Computed values

Crystal  Symmetry  Case  Functional  Vacuum work function [eV]
W6Ag  R-3  (10-10) surface, 6.9 Å film  mTASK  4.10